First-principles data

When CsKMg2BiSb in Aem2 is calculated with evGW0@PBEsol, the calculated bandgap is 1.0 eV.
When WP2 in I4/mcm is calculated with SevenNet-l3i5 (machine-learned potential), the formation energy per atom is -0.3 eV atom⁻¹.
We ran MS-B86bl on Pb3ZnSe2Te2 in Pmm2 and found that its calculated smallest valence-to-conduction band gap at the same k-point is 0.598 eV.
When Ba2CaTaO6 in C2/m is calculated with r2SCAN meta-GGA, the smallest first-neighbour distance of tantalum is 1.989 Å and the maximum distance from Ta to its first-shell neighbors is 1.990 Å.
We ran DFT (PBEsol) on Ca4N2HBr in R-3m (remark: doubtful) and found that its hole effective mass (harmonic mean over directions) is 2.640 m0.
When Li2MgCdP2 in P-4m2 is calculated with r2SCAN meta-GGA, the elastic stiffness constant C13 is 29.99 GPa, the elastic stiffness constant C33 is 112.8 GPa, the elastic stiffness constant C44 is 43.65 GPa, the ν (Hill average) is 0.203, the longitudinal acoustic velocity (polycrystalline average) is 6.011 km/s and the aggregate shear-wave velocity V_S is 3.671 km/s.
When YRu4Pb6 in I-42m (cell parameters taken from YRu4Sn6) is calculated with r2SCAN meta-GGA, the mean nearest-neighbour distance is 2.658 Å and the mean bond length between the Pb site and its 4 nearest neighbours is 2.689 Å.
We ran Stillinger-Weber (force field) on Zn4SSe3 in Pm and found that its volume per atom is 22 Å^3/atom.
When Sb4SeS2 in R-3m is calculated with r2SCAN+rVV10, the formation energy per atom is -0.2 eV atom⁻¹.
We ran r2SCAN meta-GGA on HfPdNiAl in P-6m2 and found that its mean density of states in a window of roughly ±0.2 eV centred on E_F is 0.557 states/eV per atom and its relative energy E_rel (reference: P-3m1 structure) is 13.39 meV atom⁻¹.
We ran DFT (PBEsol) on Be2Ge2PSbAs2 in P1 (P1 configuration, 67% heteroatomic pairs) (remark: doubtful: it relaxed to a cell whose proportions differ from the given one's by over 8%) and found that its energy relative to the ordered C2 structure is -0.006 meV atom⁻¹.
We ran BLYP on Hf4GaS8 in F-43m and found that its ν (Hill average) is 0.288, its longitudinal acoustic velocity (polycrystalline average) is 3.377 km/s, its aggregate shear-wave velocity V_S is 1.843 km/s and its Θ_D (elastic) is 210.3 K.
We ran DFT-LDA on NbMo3Se7Te in P3m1 (+1% (0001) biaxial strain) (remark: doubtful: the average over energy may be far from the value at the Fermi level itself, and can even change the other way) and found that its mean density of states in a window of roughly ±0.4 eV centred on E_F is 0.255 states/eV per atom.
We ran PET-MAD-S 1.6 (machine-learned potential) on Pd6SiC2 in P-6 and found that its minimum optical phonon frequency ω_min at the Γ point (imaginary modes negative) is 51.93 cm^-1.
We ran rVV10 on C2H6Cd in P21/c (under 2 GPa pressure) and found that its calculated bandgap is 3.6 eV.
We ran r2SCAN+rVV10 on NiAlCl6 in C2/m (+4.5% biaxial strain in the (100) plane, other dimensions held) and found that its magnetic moment is 0.1 μ_B/atom.
When Ta5C3Sb2 in R-3m is calculated with PET-OMat-S (machine-learned potential), the formation energy per atom is -0.4 eV atom⁻¹.
We ran PET-OMAD-S (machine-learned potential) on Sc6TeSe in Amm2 (ε_biax = +3% in the (001) plane, all other strains zero) and found that its energy relative to the unstrained structure is 18.30 meV atom⁻¹ and its ⟨σ_∥⟩ (tension positive) is 4.228 GPa.
When Yb3PbC in Pm-3m is calculated with BEEF-vdW, the reflectivity at 589 nm is 34.62 %, the optical constant n at 589 nm is 1.934, the extinction coefficient k at 589 nm is 1.795, the optical constant n at 193 nm is 0.696 and the extinction coefficient k at 193 nm is 1.390.
We ran SCAN on LaTeSe2O in P4/nmm and found that its mean density of states in a window of roughly ±0.2 eV centred on E_F is 0.152 states/eV per atom.
We ran DFT (PBEsol) on ZrPt3 in I4/mmm and found that its Θ_D (elastic) is 325.2 K.
When In5Al3N4As4 in R3m is calculated with r2SCAN meta-GGA, the mean density of states in a window of roughly ±0.4 eV centred on E_F is 0.064 states/eV per atom.
We ran MACE-MPA-0 (machine-learned potential) on MnPtP in P4/nmm and found that its formation energy per atom is -0.2 eV atom⁻¹.
When Zr2Pd2InP in I-42d is calculated with rMGGAC, the median energy of optical transitions is 2.458 eV.
We ran MS2 on PdMoO4 in P2/c and found that its calculated bandgap is 0.0 eV.
When AlSiO3 in P-31m (ε_biax = +1.5% in the (0001) plane, all other strains zero) is calculated with HSE06 hybrid DFT, the electron effective mass m* is 1.03 m0.
When guanajuatite (bismuth selenide) (+1.5% (001) biaxial strain) is calculated with r2SCAN meta-GGA, the maximum distance from Se to its first-shell neighbors is 3.220 Å and the out-of-plane strain ε_⊥ for the (001) orientation is -1.011 %.
We ran r2SCAN meta-GGA on Hg2MgSTe2 in I-4m2 (-1% (110) biaxial strain) and found that its volume per atom is 31 Å^3/atom.
When MgPdGa in I4mm is calculated with DFT-LDA, the mean density of states in a window of roughly ±0.2 eV centred on E_F is 0.280 states/eV per atom and the average band velocity magnitude at E_F is 8.570 10⁵ m/s.
We ran TM on MgB2GeO6 in R-3 and found that its threshold energy for strong absorption (10 per micrometer) is 5.881 eV, its reflectivity at 589 nm is 9.073 %, its optical constant n at 589 nm is 1.862, its extinction coefficient k at 589 nm is 0.000, its optical constant n at 193 nm is 2.246 and its extinction coefficient k at 193 nm is 0.297.
We ran SevenNet-l3i5 (machine-learned potential) on Mg2Hg2ZnTe5 in I-4m2 (+1% (001) biaxial strain) and found that its volume per atom is 35 Å^3/atom.
We ran MACE-MPA-0 (machine-learned potential) on Ir2Co4PtGeSi4 in I4mm (remark: without LO-TO splitting) and found that its ω_max(Γ) is 379 cm^-1.